Simulation summary

Li2 Na5 Te2 in No. 129 was studied in r²SCAN, where its bulk modulus equals 14 GPa.